formula; symmetry; case; functional; remark; volume [Å³/atom]
monoclinic cesium beryllium iodide CsBe₂I₅; C2; -; HSE12+SOC; -; 39.9
CoPt4Fe3; I4/mmm; -; HSE; "not the ground state; doubtful: the cells may be in different spin or electronic states, so their differences needn't come from the stated change"; 14.2
EuCd; Pnma; -; HSE12s; doubtful: it relaxed to a cell whose proportions differ from the given one's by over 8%; 35.6
tetragonal Cd₃Hg₂S₃Te₂; I4̄m2; +1.2% strain applied along the [001] axis; GGA-PBEsol; -; 28.6
hexagonal Lu-Ni-Pb compound LuNiPb; P6₃mc; at 8 GPa; r²SCAN; -; 19.0
monoclinic C₆Br₆; P2₁/c; -; r2SCAN+D3(BJ); -; 21.0
Ti3MoN4; R-3m; -; GFN1-xTB (tight binding); -; 9.7
Zr4Ti2NbBi; Amm2; -; GGA-PBEsol; -; 20.4
NbNi7; Fm-3m; -; MACE-MPA-0 (machine-learned potential); -; 11.8
hexagonal Co-Cu compound CoCu₇; P6̄m2; -; SevenNet-l3i5 (machine-learned potential); -; 11.8
hexagonal Ti₄CdSiC₂; P6̄m2; -; GGA-PBEsol; -; 13.6
tetragonal lead cadmium sulfide Pb₃Cd₂S₅; I4/mmm; -; r2SCAN+rVV10; -; 23.9